DFT results

- hexagonal Fe3Ni2Si3 (P63/mcm, hexagonal), double counting: fixed, bands: r2scan, kelvin: 600: r2SCAN+DMFT at 600 K with a fixed double counting, paramagnetic paramagnet's gap by DMFT 0.0 eV, paramagnet's largest lasting local moment along one axis by DMFT 0.68 μB, largest instantaneous local moment along one axis by DMFT 1.84 μB
- NiV2O5 (P-1): r2SCAN+U volume 11.0 Å³ per atom